Simulation summary

Q: What does r²SCAN+D3(BJ)-ATM give for N substituting for C in Ti2GaC MAX phase (P63/mmc) (1 in 8)?
A: The substitution energy is -2.1 eV.

Q: What does PBEsol give for the (11-20) facet of MnHgSe$_{2}$ (manganese mercury selenide) (R-3m, #166) (5.0 Å film)?
A: The surface energy is 0.5 J/m2.

Q: What does HSE12s give for O incorporated on the N sublattice (O$_\text{N}$) (6-fold site) in Ca$_{3}$Ta$_{3}$WN$_{8}$ (calcium tantalum tungsten nitride) (R-3m, #166) (1 in 16)?
A: The density of states within about 0.4 eV of the Fermi level is 0.323 states/eV per atom.

Q: What does HSE06 give for S incorporated on the Se sublattice (S$_\text{Se}$) in Ag$_{3}$AsSe$_{4}$ (P-43m, #215) (1 in 16)?
A: The density of states within about 0.4 eV of the Fermi level is 0.194 states/eV per atom.